formula	space group	case	theory	near-Fermi-level density of states (DOS, window half-width ≈ 0.4 eV) [states/eV per atom]
HfTi3As2P2	P3m1	-	r2SCAN-L	0.413
Sc-Co-Al compound ScCo4Al8	Immm	-	HSE06 hybrid DFT	0.381
Y-Rh-Cu compound Y2Rh3Cu	R-3m	neutral V_Cu defect, 24-atom simulation cell	rev-vdW-DF2	0.847
vanadium nickel gallium carbide V4NiGaC2	P-6m2	Al_Ga defect, 1 of 4 replaced	GGA-PBEsol	0.621